Relaxed structures from a DFT study of an adlayer of atomic Zr on Al-terminated D023-ZrAl3(110)

They can include metastable forms and reference structures, such as a clean host or a free molecule. Learned potentials proposed many of the starting structures, and made any amorphous part.

A slab (Al66Zr26), relaxed in rev-vdW-DF2 with the first 48 atoms held:
92
Lattice="12.1265 0 0 -0.2084 12.1247 0 0 0 25" pbc="T T F"
Al 6.063 0 6
Al 0.993 1.01 6
Al 8.05 2.021 6
Al 2.979 3.031 6
Al 10.036 4.042 6
Al 4.966 5.052 6
Al -0.104 6.062 6
Al 6.952 7.073 6
Al 1.882 8.083 6
Al 8.938 9.094 6
Al 3.869 10.104 6
Al 10.925 11.114 6
Al 3.529 0.505 7.417
Zr 10.662 1.439 7.417
Zr 5.437 2.602 7.417
Al 0.444 3.537 7.417
Al 7.502 4.546 7.417
Zr 2.508 5.481 7.417
Zr 9.41 6.644 7.417
Al 4.416 7.579 7.417
Al 11.474 8.588 7.417
Zr 6.481 9.523 7.417
Zr 1.256 10.685 7.417
Al 8.389 11.62 7.417
Al 6.063 0 8.834
Al 0.993 1.01 8.834
Al 8.05 2.021 8.834
Al 2.979 3.031 8.834
Al 10.036 4.042 8.834
Al 4.966 5.052 8.834
Al -0.104 6.062 8.834
Al 6.952 7.073 8.834
Al 1.882 8.083 8.834
Al 8.938 9.094 8.834
Al 3.869 10.104 8.834
Al 10.925 11.114 8.834
Zr 3.451 0.581 10.25
Al 10.584 1.516 10.25
Al 5.515 2.525 10.25
Zr 0.522 3.46 10.25
Zr 7.423 4.623 10.25
Al 2.43 5.558 10.25
Al 9.488 6.567 10.25
Zr 4.495 7.502 10.25
Zr 11.396 8.665 10.25
Al 6.403 9.599 10.25
Al 1.334 10.608 10.25
Zr 8.467 11.543 10.25
Al 6.065 0.011 11.621
Al 8.045 2.034 11.646
Al 10.044 4.048 11.647
Al 12.013 6.066 11.625
Al 0.994 1.009 11.723
Al 2.976 2.993 11.702
Al 4.97 5.025 11.66
Al 6.94 7.075 11.719
Al 1.851 8.083 11.668
Al 8.96 9.108 11.725
Al 3.868 10.104 11.663
Al 10.937 11.116 11.698
Zr 2.496 5.457 12.996
Al 8.424 11.617 13.032
Al 3.497 0.481 13.093
Zr 10.669 1.446 13.086
Al 7.499 4.58 13.072
Zr 9.382 6.687 13.089
Al 4.394 7.603 13.066
Zr 6.488 9.534 13.098
Zr 1.244 10.651 13.072
Zr 5.431 2.608 13.223
Al 0.444 3.506 13.384
Al 11.423 8.633 13.372
Al 5.848 12.055 14.303
Al 8.099 2.028 14.385
Al 9.96 4.101 14.387
Al 4.963 5.182 14.415
Al 11.934 6.099 14.364
Al 1.877 8.023 14.494
Al 3.832 10.08 14.48
Al 1.047 0.945 14.621
Al 2.885 2.969 14.561
Al 10.914 11.098 14.573
Al 7.001 7.12 14.752
Al 8.933 9.09 14.768
Zr 7.275 4.383 15.827
Zr 4.407 7.499 15.848
Zr 8.345 11.659 15.757
Zr 3.735 0.64 15.867
Zr 2.139 5.383 15.882
Zr 6.163 9.952 16.217
Zr 6.374 1.447 16.592
Zr 4.572 3.712 16.697

A slab (Al66Zr28), relaxed in rev-vdW-DF2 with the first 48 atoms held:
94
Lattice="12.1265 0 0 -0.2084 12.1247 0 0 0 25" pbc="T T F"
Al 6.063 0 6
Al 0.993 1.01 6
Al 8.05 2.021 6
Al 2.979 3.031 6
Al 10.036 4.042 6
Al 4.966 5.052 6
Al -0.104 6.062 6
Al 6.952 7.073 6
Al 1.882 8.083 6
Al 8.938 9.094 6
Al 3.869 10.104 6
Al 10.925 11.114 6
Al 3.529 0.505 7.417
Zr 10.662 1.439 7.417
Zr 5.437 2.602 7.417
Al 0.444 3.537 7.417
Al 7.502 4.546 7.417
Zr 2.508 5.481 7.417
Zr 9.41 6.644 7.417
Al 4.416 7.579 7.417
Al 11.474 8.588 7.417
Zr 6.481 9.523 7.417
Zr 1.256 10.685 7.417
Al 8.389 11.62 7.417
Al 6.063 0 8.834
Al 0.993 1.01 8.834
Al 8.05 2.021 8.834
Al 2.979 3.031 8.834
Al 10.036 4.042 8.834
Al 4.966 5.052 8.834
Al -0.104 6.062 8.834
Al 6.952 7.073 8.834
Al 1.882 8.083 8.834
Al 8.938 9.094 8.834
Al 3.869 10.104 8.834
Al 10.925 11.114 8.834
Zr 3.451 0.581 10.25
Al 10.584 1.516 10.25
Al 5.515 2.525 10.25
Zr 0.522 3.46 10.25
Zr 7.423 4.623 10.25
Al 2.43 5.558 10.25
Al 9.488 6.567 10.25
Zr 4.495 7.502 10.25
Zr 11.396 8.665 10.25
Al 6.403 9.599 10.25
Al 1.334 10.608 10.25
Zr 8.467 11.543 10.25
Al 8.04 2.023 11.642
Al 10.037 4.043 11.633
Al -0.092 6.062 11.642
Al 3.87 10.105 11.647
Al 0.986 1.006 11.703
Al 2.974 3.027 11.705
Al 4.974 5.059 11.705
Al 6.963 7.081 11.703
Al 1.886 8.091 11.654
Al 8.94 9.096 11.709
Al 10.926 11.115 11.709
Al 5.853 12.12 11.654
Al 0.467 3.506 13.048
Al 7.483 4.583 13.049
Al 3.498 0.511 13.075
Zr 10.645 1.429 13.115
Zr 5.407 2.629 13.123
Zr 2.544 5.46 13.123
Zr 9.432 6.66 13.114
Al 4.453 7.577 13.075
Al 11.467 8.63 13.087
Zr 6.519 9.498 13.114
Zr 1.223 10.715 13.114
Al 8.402 11.584 13.087
Al 6.068 0.007 14.426
Al 8.024 2.035 14.382
Al 10.04 4.046 14.366
Al -0.071 6.056 14.382
Al 1.885 8.084 14.426
Al 3.872 10.107 14.386
Al 0.96 1.022 14.713
Al 6.992 7.068 14.713
Al 3.024 3.073 14.826
Al 4.928 5.016 14.827
Al 8.934 9.045 14.804
Al 10.937 11.17 14.803
Zr 3.597 0.495 15.8
Zr 0.371 3.59 15.794
Zr 7.582 4.501 15.794
Zr 4.356 7.595 15.8
Zr 11.507 8.469 15.826
Zr 8.365 11.747 15.826
Zr 10.237 1.833 16.231
Zr 5.769 2.294 16.213
Zr 2.183 5.796 16.213
Zr 9.842 6.259 16.231

A slab (Al66Zr28, net moment 0.7 μB), relaxed in rev-vdW-DF2 with the first 48 atoms held:
94
Lattice="12.1265 0 0 -0.2084 12.1247 0 0 0 25" pbc="T T F"
Al 6.063 0 6
Al 0.993 1.01 6
Al 8.05 2.021 6
Al 2.979 3.031 6
Al 10.036 4.042 6
Al 4.966 5.052 6
Al -0.104 6.062 6
Al 6.952 7.073 6
Al 1.882 8.083 6
Al 8.938 9.094 6
Al 3.869 10.104 6
Al 10.925 11.114 6
Al 3.529 0.505 7.417
Zr 10.662 1.439 7.417
Zr 5.437 2.602 7.417
Al 0.444 3.537 7.417
Al 7.502 4.546 7.417
Zr 2.508 5.481 7.417
Zr 9.41 6.644 7.417
Al 4.416 7.579 7.417
Al 11.474 8.588 7.417
Zr 6.481 9.523 7.417
Zr 1.256 10.685 7.417
Al 8.389 11.62 7.417
Al 6.063 0 8.834
Al 0.993 1.01 8.834
Al 8.05 2.021 8.834
Al 2.979 3.031 8.834
Al 10.036 4.042 8.834
Al 4.966 5.052 8.834
Al -0.104 6.062 8.834
Al 6.952 7.073 8.834
Al 1.882 8.083 8.834
Al 8.938 9.094 8.834
Al 3.869 10.104 8.834
Al 10.925 11.114 8.834
Zr 3.451 0.581 10.25
Al 10.584 1.516 10.25
Al 5.515 2.525 10.25
Zr 0.522 3.46 10.25
Zr 7.423 4.623 10.25
Al 2.43 5.558 10.25
Al 9.488 6.567 10.25
Zr 4.495 7.502 10.25
Zr 11.396 8.665 10.25
Al 6.403 9.599 10.25
Al 1.334 10.608 10.25
Zr 8.467 11.543 10.25
Al 6.068 0.005 11.629
Al 8.06 2.035 11.624
Al 12.02 6.059 11.649
Al 1.874 8.077 11.627
Al 3.865 10.112 11.622
Al 1 1.009 11.705
Al 2.972 3.036 11.709
Al 10.019 4.042 11.671
Al 4.991 5.072 11.729
Al 6.951 7.067 11.725
Al 8.932 9.086 11.713
Al 10.922 11.102 11.709
Al 0.454 3.525 13.041
Al 4.443 7.574 13.04
Al 8.42 11.59 13.04
Al 3.496 0.538 13.06
Zr 10.696 1.402 13.127
Zr 5.431 2.627 13.087
Zr 2.523 5.474 13.096
Zr 9.375 6.662 13.115
Al 11.428 8.597 13.086
Zr 6.471 9.551 13.092
Zr 1.234 10.683 13.114
Al 7.441 4.628 13.418
Al 3.859 10.135 14.339
Al 6.065 0.041 14.363
Al 8.138 2.016 14.352
Al 12.016 6.048 14.423
Al 1.873 8.076 14.353
Al 10.043 4.043 14.467
Al 1.001 0.944 14.772
Al 3.084 3.096 14.817
Al 4.958 5.085 14.828
Al 6.915 7.127 14.752
Al 8.89 9.086 14.765
Al 11.001 11.122 14.849
Zr 3.607 0.439 15.823
Zr 0.438 3.526 15.773
Zr 4.317 7.704 15.779
Zr 11.599 8.54 15.821
Zr 8.337 11.718 15.77
Zr 5.901 2.405 15.996
Zr 10.446 1.655 16.209
Zr 2.211 5.824 16.169
Zr 6.075 9.936 16.172
Zr 1.666 10.272 16.238

A slab (Al66Zr28), relaxed in rev-vdW-DF2 with the first 48 atoms held:
94
Lattice="12.1265 0 0 -0.2084 12.1247 0 0 0 25" pbc="T T F"
Al 6.063 0 6
Al 0.993 1.01 6
Al 8.05 2.021 6
Al 2.979 3.031 6
Al 10.036 4.042 6
Al 4.966 5.052 6
Al -0.104 6.062 6
Al 6.952 7.073 6
Al 1.882 8.083 6
Al 8.938 9.094 6
Al 3.869 10.104 6
Al 10.925 11.114 6
Al 3.529 0.505 7.417
Zr 10.662 1.439 7.417
Zr 5.437 2.602 7.417
Al 0.444 3.537 7.417
Al 7.502 4.546 7.417
Zr 2.508 5.481 7.417
Zr 9.41 6.644 7.417
Al 4.416 7.579 7.417
Al 11.474 8.588 7.417
Zr 6.481 9.523 7.417
Zr 1.256 10.685 7.417
Al 8.389 11.62 7.417
Al 6.063 0 8.834
Al 0.993 1.01 8.834
Al 8.05 2.021 8.834
Al 2.979 3.031 8.834
Al 10.036 4.042 8.834
Al 4.966 5.052 8.834
Al -0.104 6.062 8.834
Al 6.952 7.073 8.834
Al 1.882 8.083 8.834
Al 8.938 9.094 8.834
Al 3.869 10.104 8.834
Al 10.925 11.114 8.834
Zr 3.451 0.581 10.25
Al 10.584 1.516 10.25
Al 5.515 2.525 10.25
Zr 0.522 3.46 10.25
Zr 7.423 4.623 10.25
Al 2.43 5.558 10.25
Al 9.488 6.567 10.25
Zr 4.495 7.502 10.25
Zr 11.396 8.665 10.25
Al 6.403 9.599 10.25
Al 1.334 10.608 10.25
Zr 8.467 11.543 10.25
Al 6.067 0.005 11.581
Al 8.048 2.035 11.647
Al 12.018 6.059 11.645
Al 1.877 8.082 11.624
Al 3.871 10.114 11.614
Al 0.994 1.017 11.714
Al 2.986 3.046 11.716
Al 10.016 4.038 11.667
Al 4.995 5.059 11.745
Al 6.949 7.066 11.723
Al 8.931 9.079 11.709
Al 10.922 11.102 11.713
Al 8.428 11.576 13.025
Al 3.475 0.561 13.053
Zr 10.682 1.394 13.139
Al 0.459 3.523 13.055
Zr 2.524 5.496 13.105
Zr 9.368 6.65 13.11
Al 4.455 7.573 13.056
Al 11.427 8.594 13.091
Zr 6.487 9.54 13.117
Zr 1.233 10.694 13.11
Zr 5.419 2.62 13.153
Al 7.433 4.612 13.401
Al 6.064 0.004 14.197
Al 1.869 8.09 14.336
Al 3.848 10.123 14.298
Al 8.081 2.025 14.367
Al 10.032 4.03 14.446
Al 12.014 6.061 14.403
Al 6.903 7.087 14.712
Al 8.938 9.049 14.741
Al 0.985 0.96 14.83
Al 3.019 3.111 14.791
Al 4.949 5.095 14.848
Al 11.025 11.118 14.879
Zr 3.67 0.445 15.81
Zr 0.41 3.576 15.784
Zr 4.282 7.72 15.801
Zr 11.614 8.529 15.834
Zr 8.318 11.689 15.759
Zr 10.419 1.645 16.203
Zr 2.18 5.896 16.198
Zr 1.677 10.285 16.201
Zr 5.747 10.448 16.386
Zr 6.282 1.461 16.485

A slab (Al66Zr28, net moment 0.5 μB), relaxed in rev-vdW-DF2 with the first 48 atoms held:
94
Lattice="12.1265 0 0 -0.2084 12.1247 0 0 0 25" pbc="T T F"
Al 6.063 0 6
Al 0.993 1.01 6
Al 8.05 2.021 6
Al 2.979 3.031 6
Al 10.036 4.042 6
Al 4.966 5.052 6
Al -0.104 6.062 6
Al 6.952 7.073 6
Al 1.882 8.083 6
Al 8.938 9.094 6
Al 3.869 10.104 6
Al 10.925 11.114 6
Al 3.529 0.505 7.417
Zr 10.662 1.439 7.417
Zr 5.437 2.602 7.417
Al 0.444 3.537 7.417
Al 7.502 4.546 7.417
Zr 2.508 5.481 7.417
Zr 9.41 6.644 7.417
Al 4.416 7.579 7.417
Al 11.474 8.588 7.417
Zr 6.481 9.523 7.417
Zr 1.256 10.685 7.417
Al 8.389 11.62 7.417
Al 6.063 0 8.834
Al 0.993 1.01 8.834
Al 8.05 2.021 8.834
Al 2.979 3.031 8.834
Al 10.036 4.042 8.834
Al 4.966 5.052 8.834
Al -0.104 6.062 8.834
Al 6.952 7.073 8.834
Al 1.882 8.083 8.834
Al 8.938 9.094 8.834
Al 3.869 10.104 8.834
Al 10.925 11.114 8.834
Zr 3.451 0.581 10.25
Al 10.584 1.516 10.25
Al 5.515 2.525 10.25
Zr 0.522 3.46 10.25
Zr 7.423 4.623 10.25
Al 2.43 5.558 10.25
Al 9.488 6.567 10.25
Zr 4.495 7.502 10.25
Zr 11.396 8.665 10.25
Al 6.403 9.599 10.25
Al 1.334 10.608 10.25
Zr 8.467 11.543 10.25
Al 6.074 0.007 11.65
Al 8.051 2.011 11.628
Al 12.019 6.069 11.645
Al 1.888 8.092 11.619
Al 3.863 10.112 11.629
Al 0.986 0.996 11.701
Al 2.967 3.02 11.728
Al 10.026 4.033 11.658
Al 4.959 5.042 11.689
Al 6.963 7.061 11.699
Al 8.969 9.125 11.743
Al 10.941 11.116 11.711
Al 4.454 7.532 13.009
Al 3.534 0.552 13.098
Zr 10.661 1.422 13.091
Zr 5.424 2.626 13.096
Al 0.426 3.546 13.077
Al 7.473 4.56 13.062
Zr 2.503 5.473 13.116
Zr 9.404 6.638 13.09
Al 11.465 8.623 13.073
Zr 6.498 9.494 13.08
Zr 1.279 10.721 13.275
Al 8.384 11.598 13.355
Al 8.04 2.08 14.345
Al 1.931 8.045 14.311
Al 3.952 10.087 14.315
Al 5.996 0.096 14.44
Al -0.105 6.113 14.41
Al 1.03 1.181 14.531
Al 10.043 4.058 14.457
Al 10.794 11.079 14.556
Al 4.977 5.035 14.671
Al 3.04 3.102 14.835
Al 7.086 7.173 14.807
Al 8.971 9.082 14.817
Zr 4.441 7.559 15.742
Zr 0.448 3.681 15.831
Zr 7.577 4.587 15.793
Zr 11.719 8.728 15.846
Zr 3.378 0.277 15.869
Zr 6.227 9.913 16.017
Zr 9.74 6.417 16.159
Zr 2.133 5.925 16.26
Zr 2.469 9.558 16.612
Zr 0.42 11.561 16.648

A slab (Al66Zr30), relaxed in rev-vdW-DF2 with the first 48 atoms held:
96
Lattice="12.1265 0 0 -0.2084 12.1247 0 0 0 25" pbc="T T F"
Al 6.063 0 6
Al 0.993 1.01 6
Al 8.05 2.021 6
Al 2.979 3.031 6
Al 10.036 4.042 6
Al 4.966 5.052 6
Al -0.104 6.062 6
Al 6.952 7.073 6
Al 1.882 8.083 6
Al 8.938 9.094 6
Al 3.869 10.104 6
Al 10.925 11.114 6
Al 3.529 0.505 7.417
Zr 10.662 1.439 7.417
Zr 5.437 2.602 7.417
Al 0.444 3.537 7.417
Al 7.502 4.546 7.417
Zr 2.508 5.481 7.417
Zr 9.41 6.644 7.417
Al 4.416 7.579 7.417
Al 11.474 8.588 7.417
Zr 6.481 9.523 7.417
Zr 1.256 10.685 7.417
Al 8.389 11.62 7.417
Al 6.063 0 8.834
Al 0.993 1.01 8.834
Al 8.05 2.021 8.834
Al 2.979 3.031 8.834
Al 10.036 4.042 8.834
Al 4.966 5.052 8.834
Al -0.104 6.062 8.834
Al 6.952 7.073 8.834
Al 1.882 8.083 8.834
Al 8.938 9.094 8.834
Al 3.869 10.104 8.834
Al 10.925 11.114 8.834
Zr 3.451 0.581 10.25
Al 10.584 1.516 10.25
Al 5.515 2.525 10.25
Zr 0.522 3.46 10.25
Zr 7.423 4.623 10.25
Al 2.43 5.558 10.25
Al 9.488 6.567 10.25
Zr 4.495 7.502 10.25
Zr 11.396 8.665 10.25
Al 6.403 9.599 10.25
Al 1.334 10.608 10.25
Zr 8.467 11.543 10.25
Al 8.054 2.018 11.644
Al 10.037 4.03 11.621
Al -0.103 6.049 11.635
Al 1.885 8.084 11.631
Al 3.869 10.1 11.642
Al 6.075 0.002 11.672
Al 0.976 1.005 11.684
Al 2.967 3.019 11.733
Al 4.966 5.061 11.714
Al 6.955 7.084 11.705
Al 8.941 9.1 11.73
Al 10.918 11.122 11.697
Al 7.47 4.586 13.015
Al 3.558 0.497 13.066
Zr 5.423 2.639 13.139
Al 0.468 3.514 13.064
Zr 2.529 5.481 13.118
Zr 9.405 6.635 13.121
Al 4.454 7.572 13.094
Al 11.458 8.57 13.051
Zr 6.495 9.506 13.105
Zr 1.253 10.675 13.094
Al 8.392 11.571 13.123
Zr 10.68 1.389 13.281
Al 10.018 4.057 14.316
Al 8 2.027 14.361
Al -0.099 6.016 14.378
Al 1.872 8.059 14.365
Al 3.881 10.107 14.414
Al 1.147 1.057 14.483
Al 5.894 12.108 14.498
Al 10.92 10.936 14.551
Al 6.942 7.11 14.732
Al 8.894 9.048 14.815
Al 3.011 3.108 14.873
Al 4.864 5.047 14.868
Zr 7.519 4.543 15.738
Zr 3.52 0.457 15.841
Zr 0.277 3.423 15.85
Zr 4.272 7.643 15.843
Zr 11.536 8.472 15.82
Zr 8.598 11.836 15.9
Zr 5.82 2.304 16.231
Zr 2.09 5.865 16.224
Zr 1.638 10.233 16.233
Zr 9.848 6.133 16.26
Zr 9.585 2.529 16.635
Zr 11.691 0.489 16.685

A slab (Al66Zr30), relaxed in rev-vdW-DF2 with the first 48 atoms held:
96
Lattice="12.1265 0 0 -0.2084 12.1247 0 0 0 25" pbc="T T F"
Al 6.063 0 6
Al 0.993 1.01 6
Al 8.05 2.021 6
Al 2.979 3.031 6
Al 10.036 4.042 6
Al 4.966 5.052 6
Al -0.104 6.062 6
Al 6.952 7.073 6
Al 1.882 8.083 6
Al 8.938 9.094 6
Al 3.869 10.104 6
Al 10.925 11.114 6
Al 3.529 0.505 7.417
Zr 10.662 1.439 7.417
Zr 5.437 2.602 7.417
Al 0.444 3.537 7.417
Al 7.502 4.546 7.417
Zr 2.508 5.481 7.417
Zr 9.41 6.644 7.417
Al 4.416 7.579 7.417
Al 11.474 8.588 7.417
Zr 6.481 9.523 7.417
Zr 1.256 10.685 7.417
Al 8.389 11.62 7.417
Al 6.063 0 8.834
Al 0.993 1.01 8.834
Al 8.05 2.021 8.834
Al 2.979 3.031 8.834
Al 10.036 4.042 8.834
Al 4.966 5.052 8.834
Al -0.104 6.062 8.834
Al 6.952 7.073 8.834
Al 1.882 8.083 8.834
Al 8.938 9.094 8.834
Al 3.869 10.104 8.834
Al 10.925 11.114 8.834
Zr 3.451 0.581 10.25
Al 10.584 1.516 10.25
Al 5.515 2.525 10.25
Zr 0.522 3.46 10.25
Zr 7.423 4.623 10.25
Al 2.43 5.558 10.25
Al 9.488 6.567 10.25
Zr 4.495 7.502 10.25
Zr 11.396 8.665 10.25
Al 6.403 9.599 10.25
Al 1.334 10.608 10.25
Zr 8.467 11.543 10.25
Al 6.063 0 11.626
Al 8.05 2.021 11.627
Al 10.036 4.042 11.627
Al -0.104 6.062 11.627
Al 1.882 8.083 11.627
Al 3.868 10.103 11.627
Al 0.994 1.011 11.715
Al 2.979 3.031 11.715
Al 4.966 5.053 11.715
Al 6.952 7.072 11.715
Al 8.939 9.094 11.715
Al 10.924 11.114 11.715
Al 3.484 0.549 13.072
Zr 10.683 1.419 13.136
Zr 5.416 2.623 13.136
Al 0.49 3.491 13.072
Al 7.455 4.592 13.073
Zr 2.529 5.46 13.137
Zr 9.389 6.664 13.137
Al 4.463 7.533 13.073
Al 11.428 8.634 13.072
Zr 6.502 9.502 13.136
Zr 1.235 10.706 13.136
Al 8.434 11.576 13.072
Al 6.063 0 14.332
Al 8.049 2.021 14.332
Al 10.036 4.041 14.332
Al -0.104 6.062 14.332
Al 1.882 8.083 14.332
Al 3.869 10.104 14.332
Al 0.957 0.973 14.898
Al 3.016 3.069 14.899
Al 4.93 5.016 14.899
Al 6.988 7.109 14.899
Al 8.902 9.056 14.899
Al 10.961 11.151 14.898
Zr 3.637 0.401 15.824
Zr 0.336 3.642 15.824
Zr 7.609 4.438 15.825
Zr 4.309 7.687 15.825
Zr 11.582 8.482 15.824
Zr 8.281 11.724 15.824
Zr 10.206 1.887 16.228
Zr 5.893 2.153 16.23
Zr 2.05 5.931 16.229
Zr 9.868 6.193 16.229
Zr 6.025 9.972 16.23
Zr 1.712 10.238 16.228

A slab (Al66Zr32), relaxed in rev-vdW-DF2 with the first 48 atoms held:
98
Lattice="12.1265 0 0 -0.2084 12.1247 0 0 0 25" pbc="T T F"
Al 6.063 0 6
Al 0.993 1.01 6
Al 8.05 2.021 6
Al 2.979 3.031 6
Al 10.036 4.042 6
Al 4.966 5.052 6
Al -0.104 6.062 6
Al 6.952 7.073 6
Al 1.882 8.083 6
Al 8.938 9.094 6
Al 3.869 10.104 6
Al 10.925 11.114 6
Al 3.529 0.505 7.417
Zr 10.662 1.439 7.417
Zr 5.437 2.602 7.417
Al 0.444 3.537 7.417
Al 7.502 4.546 7.417
Zr 2.508 5.481 7.417
Zr 9.41 6.644 7.417
Al 4.416 7.579 7.417
Al 11.474 8.588 7.417
Zr 6.481 9.523 7.417
Zr 1.256 10.685 7.417
Al 8.389 11.62 7.417
Al 6.063 0 8.834
Al 0.993 1.01 8.834
Al 8.05 2.021 8.834
Al 2.979 3.031 8.834
Al 10.036 4.042 8.834
Al 4.966 5.052 8.834
Al -0.104 6.062 8.834
Al 6.952 7.073 8.834
Al 1.882 8.083 8.834
Al 8.938 9.094 8.834
Al 3.869 10.104 8.834
Al 10.925 11.114 8.834
Zr 3.451 0.581 10.25
Al 10.584 1.516 10.25
Al 5.515 2.525 10.25
Zr 0.522 3.46 10.25
Zr 7.423 4.623 10.25
Al 2.43 5.558 10.25
Al 9.488 6.567 10.25
Zr 4.495 7.502 10.25
Zr 11.396 8.665 10.25
Al 6.403 9.599 10.25
Al 1.334 10.608 10.25
Zr 8.467 11.543 10.25
Al 8.062 2.011 11.621
Al 10.05 4.041 11.607
Al -0.101 6.065 11.615
Al 1.877 8.08 11.629
Al 1.013 1.022 11.724
Al 2.997 3.051 11.708
Al 4.966 5.063 11.726
Al 6.938 7.056 11.739
Al 8.916 9.086 11.72
Al 3.862 10.095 11.655
Al 10.914 11.116 11.715
Al 5.857 12.113 11.654
Al 7.509 4.56 13.043
Al 11.417 8.632 13.018
Al 3.526 0.517 13.081
Zr 10.694 1.429 13.107
Zr 5.475 2.592 13.066
Al 0.515 3.505 13.062
Al 4.434 7.541 13.1
Zr 1.222 10.718 13.135
Al 8.4 11.585 13.085
Zr 2.538 5.473 13.237
Zr 9.383 6.658 13.159
Zr 6.464 9.486 13.158
Al 8.062 1.962 14.347
Al 10.164 4.025 14.29
Al 12.004 6.102 14.279
Al 1.814 8.132 14.333
Al 6.034 0.002 14.432
Al 3.834 10.115 14.413
Al 3.033 2.934 14.608
Al 5.104 5.014 14.68
Al 8.833 9.087 14.821
Al 10.924 11.229 14.848
Al 0.941 1.001 14.885
Al 6.981 7.082 14.978
Zr 11.459 8.604 15.749
Zr 0.499 3.728 15.838
Zr 7.838 4.391 15.794
Zr 3.572 0.46 15.87
Zr 4.127 7.551 15.918
Zr 8.282 11.695 15.851
Zr 10.311 1.859 16.196
Zr 5.744 2.467 16.234
Zr 6.047 9.841 16.247
Zr 1.588 10.311 16.248
Zr 10.077 6.096 16.341
Zr 1.214 6.558 16.694
Zr 3.294 4.648 16.882
Zr 5.911 5.679 17.286

A slab (Al66Zr32), relaxed in rev-vdW-DF2 with the first 48 atoms held:
98
Lattice="12.1265 0 0 -0.2084 12.1247 0 0 0 25" pbc="T T F"
Al 6.063 0 6
Al 0.993 1.01 6
Al 8.05 2.021 6
Al 2.979 3.031 6
Al 10.036 4.042 6
Al 4.966 5.052 6
Al -0.104 6.062 6
Al 6.952 7.073 6
Al 1.882 8.083 6
Al 8.938 9.094 6
Al 3.869 10.104 6
Al 10.925 11.114 6
Al 3.529 0.505 7.417
Zr 10.662 1.439 7.417
Zr 5.437 2.602 7.417
Al 0.444 3.537 7.417
Al 7.502 4.546 7.417
Zr 2.508 5.481 7.417
Zr 9.41 6.644 7.417
Al 4.416 7.579 7.417
Al 11.474 8.588 7.417
Zr 6.481 9.523 7.417
Zr 1.256 10.685 7.417
Al 8.389 11.62 7.417
Al 6.063 0 8.834
Al 0.993 1.01 8.834
Al 8.05 2.021 8.834
Al 2.979 3.031 8.834
Al 10.036 4.042 8.834
Al 4.966 5.052 8.834
Al -0.104 6.062 8.834
Al 6.952 7.073 8.834
Al 1.882 8.083 8.834
Al 8.938 9.094 8.834
Al 3.869 10.104 8.834
Al 10.925 11.114 8.834
Zr 3.451 0.581 10.25
Al 10.584 1.516 10.25
Al 5.515 2.525 10.25
Zr 0.522 3.46 10.25
Zr 7.423 4.623 10.25
Al 2.43 5.558 10.25
Al 9.488 6.567 10.25
Zr 4.495 7.502 10.25
Zr 11.396 8.665 10.25
Al 6.403 9.599 10.25
Al 1.334 10.608 10.25
Zr 8.467 11.543 10.25
Al 6.061 0.004 11.65
Al 8.05 2.02 11.627
Al -0.101 6.06 11.65
Al 1.882 8.083 11.626
Al 0.992 1.009 11.698
Al 2.981 3.033 11.698
Al 10.039 4.038 11.651
Al 4.946 5.032 11.652
Al 6.936 7.056 11.747
Al 8.955 9.11 11.747
Al 3.865 10.107 11.65
Al 10.944 11.134 11.652
Al 3.512 0.522 13.076
Al 0.461 3.52 13.076
Al 7.513 4.552 13.057
Zr 9.395 6.658 13.139
Al 4.422 7.59 13.057
Al 11.468 8.576 13.057
Zr 6.496 9.508 13.14
Al 8.379 11.615 13.057
Zr 10.661 1.427 13.209
Zr 5.438 2.615 13.208
Zr 2.52 5.484 13.205
Zr 1.244 10.682 13.205
Al 8.049 2.021 14.336
Al 1.881 8.083 14.336
Al 10.017 4.07 14.398
Al 5.119 5.21 14.352
Al 11.993 6.079 14.398
Al 3.898 10.087 14.398
Al 10.772 10.957 14.354
Al 5.873 12.096 14.399
Al 1.071 1.087 14.476
Al 2.9 2.955 14.476
Al 7.026 7.149 14.962
Al 8.865 9.017 14.961
Zr 3.545 0.495 15.879
Zr 0.426 3.547 15.879
Zr 7.357 4.402 15.873
Zr 4.273 7.433 15.873
Zr 11.617 8.731 15.874
Zr 8.533 11.764 15.873
Zr 9.827 6.235 16.253
Zr 6.065 9.932 16.253
Zr 6.402 1.722 16.593
Zr 9.699 2.317 16.59
Zr 4.073 4.118 16.624
Zr 1.618 6.422 16.586
Zr 2.148 9.741 16.587
Zr 11.822 12.047 16.625
